- amorphous InGaZnO_x (In/Ga/Zn molar ratio 1/4/1), In atom (with a share of the trapped electrons; neighbours O at 2.03, 2.14 and 2.19 Å; nearest metal Ga at 2.53 Å; 3.4 Å from the defect) at interstitial H (charge -1; as a hydroxyl; nearest metals Ga at 2.5 Å, Ga at 2.7 Å, In at 2.7 Å, In at 2.7 Å and Zn at 2.8 Å): r2SCAN meta-GGA (remark: not checked against measurements; a learned potential made the glass; metals trap two of the electrons, and in HSE06 such forms are almost never as stable as charge +1; includes a lasting rearrangement of the glass; without the cell's charged background, about 0.2 eV higher per unit of positive charge; with the core hole its sign may differ) initial-state In 1s binding-energy shift (relative to its element's mean in the defect-free film) 0.17 eV, initial-state In 1s binding-energy shift (relative to the same atom without the defect) -0.20 eV
- cubic BN (F-43m) with Be on 3.12% of the B sites (2.7×10²¹ cm⁻³), periodic array of neutral dopants, at the undoped r2SCAN lattice, no spin-orbit coupling: HSE06 on r2SCAN geometries (remark: this method missed its lab check) calculated change in the band gap (undoped host with as many holes in jellium) -0.022 eV, optical effective mass (undoped host with as many holes in jellium) 0.692 m_e, unscreened plasma energy (undoped host with as many holes in jellium) 2.30 eV
- NbAl$_{3}$ (space group I4/mmm), Os-on-Nb substitution, Δμ$_{i}$ ≤ 0 and vacancy E$_{f}$ ≥ 0 as the only bounds on the rich limits, no limits from other compounds: RPBE on r2SCAN geometries (remark: not checked against measurements) solution energy (Nb-rich, Os from bulk Os) 1.32 eV, solution energy (Al-rich, Os from bulk Os) -0.35 eV
- beta-Si$_{3}$N$_{4}$ (space group P6$_{3}$/m), Ti-on-Si substitution neighboring a Mg-on-Si substitution, overall spin moment 0 μB when the defect charge is 0, 1 μB when it is -1, metastable arrangement when it is -1: HSE06 hybrid DFT (remark: other motions may carry the capture; the carrier moves to other atoms on the way, and a lower barrier may exist; one vibration describes it poorly; from an extrapolated curve; such barriers missed their lab check, and real ones can be far lower) Marcus capture barrier (electron capture at charge 0) 0.53 eV
- 4H-SiC (space group P6$_{3}$mc), H interstitial neighboring an O-on-C substitution, h configuration on the C sublattice, M(q = +3) = 0 μ_B, M(q = +2) = 1 μ_B: r2SCAN meta-GGA (remark: one charge is never the lowest (negative U); the pair isn't bound at some charges; other motions may carry the capture; the carrier moves to other atoms on the way, and a lower barrier may exist; one vibration describes it poorly; such barriers missed their lab check, and real ones can be far lower) Marcus capture barrier (electron capture at charge +3) 0.20 eV
- Si(111) with each topmost Si atom capped by a single OH group, gain peak (mostly the O-H stretch of weakly hydrogen-bonded OH bonded to Si) in the infrared difference spectrum (after less before, reacting groups only, field normal to the surface, 20 cm-1 line width) of the step O-H* + HfCl4 → O-HfCl3* + HCl, 1.2 nm² per periodic cell: r2SCAN+rVV10 (remark: not checked against measurements; an idealized termination; the product may have lower forms) infrared intensity gained (per cell, as that of one line of the same height) 130 km/mol
- a-Ga-Zn-O (cation ratio Ga:Zn = 5:1), Ga atom (with a share of the trapped electrons; neighbours O at 1.81, 1.98 and 2.02 Å; nearest metal Ga at 2.32 Å; 2.51 Å from the defect) at an O vacancy holding one H (charge -1; as H on metal; the missing O was bonded to 3 Ga; nearest metals Ga at 1.8 Å, Ga at 1.8 Å, Ga at 2.5 Å, Ga at 3.4 Å and Ga at 3.7 Å): r2SCAN meta-GGA (remark: not checked against measurements; a learned potential made the glass; metals trap two of the electrons; without the cell's charged background, about 0.2 eV higher per unit of positive charge; with the core hole its sign may differ) initial-state Ga 1s binding-energy shift (relative to its element's mean in the defect-free film) -0.25 eV, initial-state Ga 1s binding-energy shift (relative to the same atom without the defect) -0.37 eV
- layered hexagonal (held flat) GaN with Be on 4.17% of the cation sites and Ti on 4.17% of the cation sites, stress-free, one quasi-random Ga44Be2Ti2N48 cell: r2SCAN meta-GGA (remark: not checked against measurements) energy relative to the wurtzite phase 440.1 meV per formula unit
- interface between Si$_{2}$N$_{2}$O and Si(001), Si dangling bond (backed by three Si, a centre of the Pb family) with N in place of the Si near the interface, at a depth of 0.9 Å in the Si from interface 1: TASK (remark: one site in one model; the same calculation in HSE06 missed its lab check) transition level above valence band of Si (0/-1) 0.43 eV
- amorphous In-Ga oxide (In:Ga = 1:1), O atom (bonded to 3 Ga; 1.77 Å from the defect) at interstitial H (charge -1; as a hydroxyl; nearest metals Ga at 2.3 Å, Ga at 2.5 Å, In at 2.6 Å, Ga at 2.6 Å and In at 2.9 Å): HSE06 on r2SCAN geometries (remark: such values missed their lab check; a learned potential made the glass; metals trap two of the electrons, and in HSE06 such forms are almost never as stable as charge +1; includes a lasting rearrangement of the glass) quadrupole coupling C_Q of ¹⁷O 4.13 MHz
- α-cristobalite SiO$_{2}$ (101) with silanol number α$_{OH}$ = 4.9 nm⁻² (single silanols), surface O atom (bonded to Si, and to Ni of the adsorbate; level with the adsorbate-free surface's top heavy atom) beside the adsorbed product of the step O-Ni(C5H5)* + HCOOH → O-Ni(O2CH)* + CpH (earlier: NiCp2 binds at O-H and loses Cp as CpH), adsorbed at an areal density of 0.61/nm²: r2SCAN ΔSCF on r2SCAN+rVV10 geometries (remark: its lab check passed, but had no case like this; the product may have lower forms) core-level O 1s binding energy (from the vacuum level of the adsorbate-free surface, calibrated to one measured line) 536.36 eV, core-level O 1s binding-energy shift (relative to the substrate's own line) -1.62 eV, initial-state part of the O 1s shift (relative to the substrate's own line) -0.99 eV, final-state (screening) part of the O 1s shift (relative to the substrate's own line) -0.63 eV
- SrO (space group Fm$\bar{3}$m), (211) surface plane, 15.8 Å slab model cleaved along a stepped path, 7.30 Å by 8.94 Å cell, O atom 1.11 Å deeper than the atom nearest the vacuum: r2SCAN meta-GGA (remark: may depend on the slab's thickness) Bader charge -1.50 e, shortest O-Sr distance 2.256 Å
- cubic BN, Mg-on-B substitution neighboring a C-on-N substitution, charge -1, spin 1/2, about C3v symmetry, nucleus: N with 4 B at 1.54 to 1.58 Å, 2.33 Å from the atom with the most spin, mean of 3 alike: HSE06 hybrid DFT net p spin on the atom (in its PAW sphere) 0.036 electrons
- Zr (space group P6$_{3}$/mmc), vacancy-trapped carbon, C adjacent to 6 Zr, including the cost of creating the vacancy, diamond as the carbon source: PBEsol on rescaled r2SCAN geometries (remark: not checked against measurements; a site further from the vacancy may bind it more) solution energy (without zero-point energy) 0.55 eV
- amorphous In-Ga-Zn oxide (In:Ga:Zn = 1:2:1), O atom (bonded to 2 Ga and 1 Zn; 3.84 Å from the defect) at an O vacancy (charge +2; the missing O was bonded to 2 In, 1 Ga and 1 Zn; nearest metals Ga at 2.1 Å, In at 2.3 Å, Zn at 2.6 Å, In at 3.1 Å and Zn at 3.3 Å): r2SCAN meta-GGA (remark: such values missed their lab check; a learned potential made the glass; the sign means little, as η is near 1) quadrupole coupling C_Q of ¹⁷O -4.79 MHz, field-gradient asymmetry η 0.98
- alpha-quartz GeO$_{2}$ (space group P3$_{1}$21), Y-on-Ge substitution neighboring an Y-on-Ge substitution, net charge 0 e: r2SCAN meta-GGA (remark: such values missed their lab check) initial-state O 1s binding-energy shift from the perfect crystal (one atom 0.7 Å from the defect's centre) -0.66 eV, initial-state Ge 2p binding-energy shift from the perfect crystal (one atom 2.1 Å from the defect's centre) 0.04 eV, initial-state O 1s binding-energy shift from the perfect crystal (one atom 2.3 Å from the defect's centre) -0.97 eV, initial-state O 1s binding-energy shift from the perfect crystal (one atom 2.4 Å from the defect's centre, the lower in value of 2 sorts there) -1.23 eV, initial-state O 1s binding-energy shift from the perfect crystal (one atom 2.4 Å from the defect's centre, the higher in value of 2 sorts there) 1.83 eV, initial-state O 1s binding-energy shift from the perfect crystal (one atom 3.2 Å from the defect's centre) -0.13 eV
- clean W(110), C atom (in C2H6Ga; bonded to 3 H and Ga) of the adsorbed product of the step GaMe3 → GaMe2* + Me*, adsorbed at an areal density of 0.88/nm²: r2SCAN on r2SCAN+rVV10 geometries (remark: the product may have lower forms) Bader charge of C (ground state) -0.32 e, Bader charge of C (with the core hole, counting its charge) -1.19 e, adsorbate's gain of Bader electrons with the core hole (which overstates the charge transfer) 0.67
- free-standing brookite TiO$_{2}$(001) slab with 6 cation layers, 9.2 × 5.4 × 5.1 Å cell setting, each surface with 1 × (2 N in place of 3 O) per 50 Å² cell: r2SCAN+rVV10 (remark: not checked against measurements) change from the bulk in the spacing between cation layers 1 and 2 (counted from the surface, mean of both faces) -8.8 %, change from the bulk in the spacing between cation layers 2 and 3 (counted from the surface, mean of both faces) 2.1 %, change from the bulk in the spacing between cation layers 3 and 4 (counted from the surface, mean of both faces) 0.1 %
- an O vacancy near the interface of orthorhombic HfO2(100) on amorphous SiO2, 0.3 Å into the orthorhombic HfO2 from interface 1, total charge +2, reaction: H in the O vacancy + H on a nearby anion → the vacancy + H2: HSE06 hybrid DFT (remark: one path at one site in one model; an end point may not be fully relaxed; the path dips below its end; not checked against measurements) reaction energy (final less initial state) -0.30 eV
- tetragonal PbTiO$_{3}$ (001) (space group P4mm) grown on SrO-terminated SrRuO$_{3}$(001) and capped by SrO-terminated SrVO$_{3}$(001), in short circuit, 17 cation planes thick, ending in TiO2, cubic perovskite SrRuO3 and cubic perovskite SrVO3 strained to fit the film, abrupt single-domain model: r2SCAN+rVV10 (remark: not checked against measurements) lower principal strain of the bottom electrode to fit the film (positive if tensile) -1.0 %, higher principal strain of the bottom electrode to fit the film (positive if tensile) -1.0 %, lower principal strain of the top electrode to fit the film (positive if tensile) 1.5 %, higher principal strain of the top electrode to fit the film (positive if tensile) 1.5 %
- a single Si adatom on Ru(0001), with a full layer of H in fcc hollows: RPBE (remark: not checked against measurements) adsorption energy from the free atom (negative if bound) -4.146 eV
- aqueous species Sn(C$_{6}$H$_{4}$O$_{2}$)(OH)$_{4}$²⁻, octahedral, singlet, ligand bound by 2 phenolic O; ligand, in any protonation state: catecholate: ωB97M-V/SMD//B3LYP-D4 with no outer waters Wiberg bond order from Sn to the ligand's phenolic O 0.42, lowest Wiberg bond order from Sn to hydroxide 0.51, highest Wiberg bond order from Sn to hydroxide 0.53
- OsAl (space group Pm$\bar{3}$m), vanadium diffusion via vacancies, substitutional on the Al site, paired with an Al vacancy, chemical potentials limited by the elemental phases or spontaneous vacancy formation, competing compounds neglected: PBEsol on r2SCAN geometries (remark: the same calculation in r2SCAN missed its lab check; a lower, disordered structure isn't counted; diffusion in real samples may be far faster) activation energy of diffusion with equilibrium vacancies (Os-rich) 6.95 eV, activation energy of diffusion with equilibrium vacancies (Al-rich) 7.66 eV
- N diffusion into the Al-terminated NiAl(100) surface, 1.5 N/nm², most stable site at depth ≤ 2.15 Å → most stable site at 2.15–4.3 Å depth: BEEF-vdW on rescaled rev-vdW-DF2 geometries (remark: not checked against measurements; run without spin, though it may be magnetic) overall barrier (without zero-point energy) 0.98 eV
- SiCl$_{2}$I$_{2}$* dissociation to SiClI$_{2}$* + Cl* on the Ti$_{5}$Si$_{3}$(0001) surface exposing both Si and Ti: harmonic transition-state theory on RPBE//rev-vdW-DF2 (remark: the program warned about an electronic state; it probably has a faster way to split; only an estimate, as no saddle converged; a reactant or product has no intact minimum) log10 of the backward rate constant in s⁻¹ (300 °C, per site at unit coverages) -6.3
- baddeleyite (ZrO$_{2}$), O vacancy defect neighboring a Nb-on-Zr substitution, charge -2, spin 1/2, on the O site with 4 Zr at a mean 2.21 Å, about C1 symmetry, nucleus: Zr with 7 O at 2.05 to 2.28 Å, 3.47 Å from the atom with the most spin: PBEsol on HSE06 geometries net spin on the atom (in its Voronoi cell) 0.004 electrons
- a-In-Ga-O (cation ratio In:Ga = 3:1), In atom (with a share of the trapped electrons; neighbours O at 2.06, 2.12, 2.18 and 2.38 Å; nearest metal In at 2.71 Å; 3.91 Å from the defect) at interstitial H (charge -1; as a hydroxyl; nearest metals In at 2.4 Å, Ga at 2.6 Å, In at 2.6 Å, In at 2.7 Å and In at 2.8 Å): HSE06 on r2SCAN geometries (remark: such values missed their lab check, which had only other elements; a learned potential made the glass; it may ionize in a larger cell; metals trap two of the electrons, and in HSE06 such forms are almost never as stable as charge +1) quadrupole coupling C_Q of ¹¹⁵In -276 MHz, field-gradient asymmetry η 0.34
- SiH$_{2}$I on the Si-terminated CoSi$_{2}$(111) surface with a precoverage of 3.4 EtCp per nm², slab cell with a surface area of 1.49 nm²: RPBE//rev-vdW-DF2 (remark: the same calculation in rev-vdW-DF2 missed its lab check on clean surfaces; the layer rearranges into a higher form than its reference, and a lower one may exist; the layer has a lower arrangement that the search missed; the clean surface's cell may differ in width) change in adsorption energy from the clean surface (positive if weaker) 0.44 eV
- monoclinic HfO$_{2}$(001) sandwiched between Ti$_{3}$AlC(001) electrodes, Ti atom (bonded to 2 C at 2.19 to 2.21 Å, 3 Al at 2.64 to 2.93 Å and 1 Hf at 3.23 Å; bonded to the added C; in the electrode's outer plane) at C on O's site (1.5 Å outside the electrode's outer plane) in a stack: r2SCAN meta-GGA (remark: one small model of the interface; atoms move off their sites; the stack's own moments are left out) Bader charge of Ti (ground state) 1.08 e
- Rh(acac)(CO)2 adsorbed on Rh(211) precovered with 7.3 CO per nm², 1.78 nm² cell, acac: acetylacetonate: r2SCAN+rVV10//rev-vdW-DF2 (remark: the same calculation in rev-vdW-DF2 missed its lab check on clean surfaces; an adsorbed state may be short-lived; the slab's lower magnetic state isn't used; it binds differently on the clean surface) change in adsorption energy from the clean surface (positive if weaker) 1.67 eV
- amorphous indium gallium magnesium oxide (In:Ga:Mg = 1:1:1 in atomic ratio) with interstitial hydrogen, number of atoms: 154, sample index: 1: r2SCAN meta-GGA (remark: a learned potential made the glass; not checked against measurements; the RPA puts such levels lower in energy; corrected for the glass's own relaxation) transition level below conduction band (+1/-1, between each charge's most stable site, counting only the hydride at -1) -0.67 eV, transition level below conduction band (+1/-1, between each charge's most stable site) -0.09 eV
- CuAu-type In$_{0.5}$Ga$_{0.5}$As, As vacancy defect neighboring a S-on-As substitution, ordered model with indium and gallium on alternate (001) planes (actual alloy mostly disordered), defect charge 0: r2SCAN meta-GGA (remark: such values missed their lab check, which had only other elements; one k-point can split like atoms by about 0.3 eV) initial-state In 3d binding-energy shift from the perfect crystal (one atom 1.1 Å from the defect's centre) 0.26 eV, initial-state In 3d binding-energy shift from the perfect crystal (one atom 2.9 Å from the defect's centre) 0.05 eV, initial-state Ga 2p binding-energy shift from the perfect crystal (one atom 3.8 Å from the defect's centre, the 3rd highest in value of 3 sorts there) -0.52 eV, initial-state Ga 2p binding-energy shift from the perfect crystal (one atom 3.8 Å from the defect's centre, the 2nd highest in value of 3 sorts there) 0.22 eV, initial-state Ga 2p binding-energy shift from the perfect crystal (one atom 3.8 Å from the defect's centre, the highest in value of 3 sorts there) 0.49 eV, initial-state In 3d binding-energy shift from the perfect crystal (one atom 3.8 Å from the defect's centre) 0.43 eV